Simulation summary

crystal	case	functional	remark	result
I-modified (100) Si (2×1 reconstruction, starting termination of one H per dimer atom, 1.7 I-for-H substitutions per nm²)	recoil ejection of SiI from the surface, SiI with 3 Si-Si bonds to the surface given 31.24 eV of translational energy straight out along the normal, its Si starting 2.28 Å under the highest atom, single run in a 1.18 nm² cell at 0 K	r2SCAN molecular dynamics	-	outgoing angle θ$_{out}$ measured from the normal as the Si gets clear of the surface 30 deg; lateral KE of the ejected Si as it comes clear 0.16 eV; E$_{k}$(slab) when the Si gets clear of the surface 0.69 eV; maximum substrate atom displacement at the moment of Si escape 0.76 Å
rearranged form of amorphous Al2O3 with F, then modified (O replaced by 2 F: 5.4 per nm²)	recoil ejection of AlF from the surface, kick along the outward normal to the group AlF as a whole with ligands that it shared with its neighbours, which has 1 Al-O, 3 Al-F and 1 F-Al bonds to the surface and whose Al lies 2.14 Å below the highest atom, 1.11 nm² cell at 0 K, one trajectory after a recoil of 13.33 eV	r2SCAN molecular dynamics	a learned potential made the glass	ejection angle from the surface normal as the AlF$_{3}$ clears the surface 52 deg; in-plane COM kinetic energy of the outgoing AlF$_{3}$ as it escapes the surface 0.89 eV; internal (rotational + vibrational) kinetic energy of the ejected AlF$_{3}$ as it comes clear 1.68 eV; kinetic energy E$_{k}$ of the slab as the AlF$_{3}$ comes free of the surface 3.00 eV; largest slab-atom displacement at the moment the ejected AlF$_{3}$ comes clear 2.12 Å
monoclinic-phase HfO$_{2}$ (-111), bare prior to replacing O with 2 F (5.3 per square nanometre)	recoil ejection of HfF4 from the surface, HfF$_{4}$ (bridging ligands included) given a 15.76 eV kick normal to and out of the surface, 3 Hf-O, 1 Hf-F and 4 F-Hf bonds to the surface, Hf lying 1.86 Å below the top atom, 1.31 nm² lateral cell, 0 K, one MD run	r2SCAN molecular dynamics	may be off, as the trajectory didn't conserve energy well	ejection angle from the surface normal as the HfF$_{3}$ clears the surface 30 deg; in-plane COM kinetic energy of the outgoing HfF$_{3}$ as it escapes the surface 0.50 eV; internal (rotational + vibrational) kinetic energy of the ejected HfF$_{3}$ as it comes clear 0.76 eV; kinetic energy E$_{k}$ of the slab as the HfF$_{3}$ comes free of the surface 2.31 eV; largest slab-atom displacement at the moment the ejected HfF$_{3}$ comes clear 2.09 Å
amorphous SiO$_{2}$ with 2.1 OSiMe3/nm² and 2.1 OH/nm²	recoil ejection of Si(OH)2 from the surface, recoil: 17.43 eV to whole Si(OH)$_{2}$, direction: outward normal, Si-O bonds to surface: 2, depth of group's Si below highest atom: 4.83 Å, cell: 1.45 nm², temperature: 0 K, one trajectory	r2SCAN molecular dynamics	may be off, as the trajectory didn't conserve energy well; a learned potential made the glass	ejection angle from the surface normal as the SiO(OH)$_{2}$ clears the surface 53 deg; in-plane COM kinetic energy of the outgoing SiO(OH)$_{2}$ as it escapes the surface 1.02 eV; internal (rotational + vibrational) kinetic energy of the ejected SiO(OH)$_{2}$ as it comes clear 1.21 eV; kinetic energy E$_{k}$ of the slab as the SiO(OH)$_{2}$ comes free of the surface 3.46 eV; largest slab-atom displacement at the moment the ejected SiO(OH)$_{2}$ comes clear 3.76 Å